r2SCAN+rVV10 run on NaAg3Ti2S6 (P31m, No. 157) finished: mass per unit volume = 4.49 g/cm^3, cohesive energy = 4.19 eV per atom
r2SCAN+rVV10 run on LuAgS2 (I4_1md, No. 109) finished: mass per unit volume = 6.97 g/cm^3, decomposition energy (negative if stable) = 17 meV/atom, cohesive energy = 4.98 eV per atom
r²SCAN run on Rh2O3 (Pbcn) finished: mass per unit volume = 8.31 g/cm^3, decomposition energy (negative if stable) = -33 meV/atom, cohesive energy = 4.76 eV per atom [lab value: density 8.35 g/cm³ (high-pressure orthorhombic, X-ray density)]
r2SCAN+rVV10 run on SbS2 (Fd-3m, No. 227) finished: mass per unit volume = 4.38 g/cm^3, decomposition energy (negative if stable) = 111 meV/atom, cohesive energy = 3.14 eV per atom, density of states at the Fermi energy = 0.51 per eV per atom
r²SCAN run on LaPd2B2C (I4/mmm) finished: mass per unit volume = 7.93 g/cm^3, cohesive energy = 5.93 eV per atom, density of states at the Fermi energy = 0.321 per eV per atom
r²SCAN run on BP3O6N2 (C2, No. 5) finished: mass per unit volume = 2.74 g/cm^3, decomposition energy (negative if stable) = 14 meV/atom, cohesive energy = 5.45 eV per atom
r²SCAN run on LiWOsGa (F-43m, No. 216) finished: mass per unit volume = 13.59 g/cm^3, decomposition energy (negative if stable) = 16 meV/atom, cohesive energy = 5.31 eV per atom, density of states at the Fermi energy = 0.03 per eV per atom
r²SCAN run on Ti3Be7Si2 (R3m, No. 160) finished: mass per unit volume = 3.38 g/cm^3, cohesive energy = 4.51 eV per atom, density of states at the Fermi energy = 0.191 per eV per atom
GGA-PBEsol run on SrHfTaVCo2RuSb4 (R3m, No. 160) finished: mass per unit volume = 8.89 g/cm^3, decomposition energy (negative if stable) = 37 meV/atom
r²SCAN run on Ir5Si3 (R-3m, No. 166) finished: mass per unit volume = 15.14 g/cm^3, decomposition energy (negative if stable) = 2 meV/atom, cohesive energy = 6.84 eV per atom, density of states at the Fermi energy = 0.31 per eV per atom
r²SCAN run on Ra3GaN3 (P2_1/c, No. 14) finished: mass per unit volume = 8.49 g/cm^3, decomposition energy (negative if stable) = 74 meV/atom, cohesive energy = 3.52 eV per atom
r2SCAN+rVV10 run on InAl2Sb3 (Cmc2_1, No. 36) finished: mass per unit volume = 4.80 g/cm^3, decomposition energy (negative if stable) = 7 meV/atom, cohesive energy = 3.31 eV per atom
r2SCAN+rVV10 run on Sc3Sb2S (P-3m1, No. 164) finished: mass per unit volume = 5.07 g/cm^3, decomposition energy (negative if stable) = 59 meV/atom, cohesive energy = 4.97 eV per atom, density of states at the Fermi energy = 0.31 per eV per atom
r²SCAN run on PaTa2B3O12 (Fddd) finished: mass per unit volume = 7.92 g/cm^3, decomposition energy (negative if stable) = 48 meV/atom, cohesive energy = 7.17 eV per atom
r²SCAN run on Tl2Pb2O3 (P2_1/c, No. 14) finished: mass per unit volume = 9.34 g/cm^3, decomposition energy (negative if stable) = 76 meV/atom, cohesive energy = 3.54 eV per atom
r²SCAN run on YNiBi (P42/mmc) finished: mass per unit volume = 8.74 g/cm^3, cohesive energy = 4.34 eV per atom, density of states at the Fermi energy = 0.14 per eV per atom
r2SCAN+rVV10 run on LuHfIrPtSb2 (R3m, No. 160) finished: mass per unit volume = 12.65 g/cm^3, decomposition energy (negative if stable) = 24 meV/atom, cohesive energy = 6.24 eV per atom
r2SCAN+rVV10 run on CuCrP2S6 (P2_1/c, No. 14) finished: mass per unit volume = 3.12 g/cm^3, decomposition energy (negative if stable) = -5 meV/atom, cohesive energy = 3.85 eV per atom
r2SCAN+U run on Hg3MoO6 (R-3, No. 148) finished: mass per unit volume = 8.48 g/cm^3
r2SCAN+rVV10 run on CsYHf2Te6 (Cmc2_1, No. 36) finished: mass per unit volume = 5.37 g/cm^3, decomposition energy (negative if stable) = 25 meV/atom, cohesive energy = 4.58 eV per atom
r²SCAN run on ErScZr2Ru4 (P4/mmm, No. 123) finished: mass per unit volume = 9.57 g/cm^3, decomposition energy (negative if stable) = 17 meV/atom, density of states at the Fermi energy = 0.38 per eV per atom
r2SCAN+rVV10 run on AgHgGaSe3 (C222_1, No. 20) finished: mass per unit volume = 6.72 g/cm^3, cohesive energy = 2.93 eV per atom
r2SCAN+rVV10 run on HfOS (P213) finished: mass per unit volume = 8.28 g/cm^3, decomposition energy (negative if stable) = -19 meV/atom, cohesive energy = 7.06 eV per atom
r²SCAN run on θ-TaN (P-6m2) finished: mass per unit volume = 15.03 g/cm^3, decomposition energy (negative if stable) = 22 meV/atom, cohesive energy = 7.71 eV per atom [lab value: TaN (hexagonal, P-62m): density 14.36 g/cm³ (theoretical (X-ray) density), cohesive energy 7.8 eV per atom (atomization enthalpy at 298 K, thermochemical cycle)]
r2SCAN+rVV10 run on Mg3H4O (R-3m, No. 166) finished: mass per unit volume = 1.86 g/cm^3, decomposition energy (negative if stable) = 59 meV/atom, cohesive energy = 3.11 eV per atom
r²SCAN run on Ag2MgGeTe4 (I-4, No. 82) finished: mass per unit volume = 5.35 g/cm^3, decomposition energy (negative if stable) = 4 meV/atom, cohesive energy = 2.88 eV per atom
r2SCAN+U run on RbTi2V3O12 (R-3c, No. 167) finished: mass per unit volume = 3.16 g/cm^3
r²SCAN run on PaRuGe (Pnma, No. 62) finished: mass per unit volume = 12.07 g/cm^3, decomposition energy (negative if stable) = 28 meV/atom, cohesive energy = 6.18 eV per atom, density of states at the Fermi energy = 0.57 per eV per atom
r2SCAN+U+rVV10 run on CuAlF5 (C2/c, No. 15) finished: mass per unit volume = 4.00 g/cm^3, decomposition energy (negative if stable) = 28 meV/atom
r²SCAN run on Si12BC11 (P3m1, No. 156) finished: mass per unit volume = 3.15 g/cm^3, decomposition energy (negative if stable) = 75 meV/atom, cohesive energy = 6.28 eV per atom, density of states at the Fermi energy = 0.13 per eV per atom
r²SCAN run on Hf4ZrAl3C7 (P3m1) finished: mass per unit volume = 8.83 g/cm^3, decomposition energy (negative if stable) = 26 meV/atom, cohesive energy = 7.13 eV per atom, density of states at the Fermi energy = 0.08 per eV per atom
r²SCAN run on Ti3AlO (Pm-3m, No. 221) finished: mass per unit volume = 4.47 g/cm^3, cohesive energy = 5.40 eV per atom, density of states at the Fermi energy = 0.985 per eV per atom